Computed values

Calculations on a dilute Al solute in orthorhombic Y3Ge5 with r2SCAN meta-GGA yield a heat of solution of Al of 0.11 eV, a heat of solution of Al at saturation of 0.31 eV and a change of volume by one atom of Al of 2.0 Å³.
With r2SCAN meta-GGA, we obtain for a dilute Al solute in CuAl2-type FeGe2 a heat of solution of Al of -0.62 eV, a heat of solution of Al at saturation of -0.14 eV and a change of volume by one atom of Al of -1.4 Å³.
With r2SCAN meta-GGA, we obtain for a dilute Al solute in Ta2GaN (P63/mmc) a heat of solution of Al of -0.27 eV, a heat of solution of Al at saturation of 0.82 eV and a change of volume by one atom of Al of 0.2 Å³.
With r2SCAN meta-GGA, we obtain for a dilute Al solute in ε-Co3N a heat of solution of Al of -0.83 eV, a heat of solution of Al at saturation of 2.43 eV and a change of volume by one atom of Al of 1.3 Å³.